formula & space group & system & method & work function [eV] \\
\hline
Cu₅Pd₄Si & #2 & (1 2 2) facet & r2SCAN meta-GGA & 4.89 \\
Ba3Ag4Sn4 & Immm & (101) surface & r2SCAN meta-GGA & 2.51 \\
Zr2Zn2In & P4/mbm & (201) surface & r2SCAN meta-GGA & 4.35 \\
Co₄Mn₃Ge & #139 & (1 0 0) facet & RPBE & 4.42 \\
Hf2TiN3 & P-3m1 & (01-13) surface & r2SCAN meta-GGA & 2.84 \\
CeRh2As2 & P4/nmm & (100) surface & r2SCAN meta-GGA & 3.96 \\
ReNbTa₂ & #225 & (1 1 1) facet & r2SCAN meta-GGA & 3.67 \\
L10 PtCr & #123 & (1 0 1) facet & r2SCAN meta-GGA & 4.73 \\
IrFeMg & #74 & (1 2 1) facet & r2SCAN meta-GGA & 4.19 \\
In₅Y₃ & #63 & (1 1 2) facet & r2SCAN meta-GGA & 4.01 \\
Zr₂Ge & #140 & (0 0 1) facet & DFT-LDA & 4.47 \\
Ir₃Ti₂Li & #164 & (112̄0) facet & r2SCAN meta-GGA & 4.62 \\